the Pb5Se2Te3(1 0 0) surface (space group Immm, #71) (slab thickness = 6.7 Å) was studied in HISS (remark: doubtful: the cells may differ in a second way, such as a distortion that only some of them made, so their differences needn't come from the stated change), where its ionization energy equals 4.99 eV.
Within r²SCAN+D3(BJ), a free-standing 2D crystal of GaSe2 (space group P-1, #2) (layer number N = 1) is found to have an ionization energy of 4.89 eV.
Within DFT-r2SCAN, the In2AlSb3(0 1 0) surface (space group Imm2, #44) (slab thickness = 13.6 Å) is found to have an ionization energy of 4.81 eV.
Within vdW-DF-C09, the Mg2TaN3(1 1 0) surface (space group C2/c, #15) (slab thickness = 5.0 Å) is found to have an ionization energy of 4.33 eV.
Within vdW-DF3-opt1, the YScO4(0 1 0) surface (space group Cm, #8) (slab thickness = 8.9 Å) is found to have an ionization energy of 4.35 eV.
Within DFT-r2SCAN, the ThCl4(1 0 0) surface (space group I4_1/a, #88) (slab thickness = 6.4 Å) (remark: doubtful: the cells may differ in a second way, such as a distortion that only some of them made, so their differences needn't come from the stated change) is found to have an ionization energy of 8.56 eV.
the K2Pb2AsSb(11-20) surface (space group P3m1, #156) (slab thickness = 8.8 Å) was studied in DFT-r2SCAN, where its ionization energy equals 2.75 eV.
the Cd2HgTe3(1 0 0) surface (space group Pmn2_1, #31) (slab thickness = 9.2 Å) was studied in r²SCAN+rVV10, where its ionization energy equals 5.39 eV.
A (110) film of AgBSe2 (about 8 Å thick (on the ordered crystal's own axes), with Te for the outermost Se) was studied in DFT-r2SCAN, where its ionization energy equals 5.33 eV.
Within DFT-PBEsol, the (010) surface of Ag3MnF7 (space group Cm) (10.6 Å film) is found to have an ionization energy of 6.06 eV.
the Bi2SSe2(0 1 0) surface (space group Pnma, #62) (slab thickness = 6.1 Å) was studied in DFT-HSE06, where its ionization energy equals 5.48 eV.
Within DFT-PBEsol, the KCuCl2(11-20) surface (space group R-3m, #166) (slab thickness = 9.7 Å) is found to have an ionization energy of 5.30 eV.
Within HISS, the BaCdOS(11-20) surface (space group P6_3mc, #186) (slab thickness = 8.3 Å) is found to have an ionization energy of 5.59 eV.
A free-standing 2D crystal of Ga3SeS2 (space group Cm, #8) (2L) was studied in DFT (LDA) (remark: doubtful), where its ionization energy equals 5.72 eV.
Within r²SCAN+D3(BJ), a sheet of NbMoS3Se (space group Cm) (1 layer) is found to have an ionization energy of 5.96 eV.
the Sr2MgSb2(1 1 0) surface (space group Cmc2_1, #36) (slab thickness = 9.2 Å) was studied in HSEsol, where its ionization energy equals 3.37 eV.
Within DFT-HSE06, the (100) surface of AuAsO3 (space group C2/m) (4.8 Å film) is found to have an ionization energy of 7.08 eV.
Within PBEsol+D3(BJ), the (010) surface of HgZn2S3 (space group Fdd2) (17.6 Å film) is found to have an ionization energy of 5.88 eV.
The (010) surface of Cu2GeS2Se (space group Imm2) (22.4 Å film) was studied in GAM, where its ionization energy equals 4.64 eV.
the Al5P4Sb(1 0 0) surface (space group I-4, #82) (slab thickness = 17.7 Å) was studied in rev-vdW-DF2, where its ionization energy equals 5.17 eV.
Within vdW-DF-cx, the Mg2Cd3S3Se2(1 0 0) surface (space group Imm2, #44) (slab thickness = 8.3 Å) is found to have an ionization energy of 5.95 eV.
the Pt2AgTe3(0001) surface (space group P-3m1, #164) (slab thickness = 5.2 Å) was studied in MS-PBEl, where its ionization energy equals 4.62 eV.
Within HSE12s, the In5N3As2(11-20) surface (space group R-3m, #166) (slab thickness = 5.2 Å) (remark: doubtful: this k-mesh is coarse for a metal) is found to have an ionization energy of 4.06 eV.
Within DFT-r2SCAN, the MgCdHg3Te5(0 1 0) surface (space group Imm2, #44) (slab thickness = 4.6 Å) is found to have an ionization energy of 5.45 eV.